Calculated properties

Cs$_2$KYCl$_6$ in Fm$\bar{3}$m was studied in r2SCAN meta-GGA, where its E$_{form}$ equals -2.49 eV/atom.

ScHfAu$_2$ in Fm$\bar{3}$m was studied in r2SCAN meta-GGA, where its E$_{form}$ equals -0.64 eV/atom.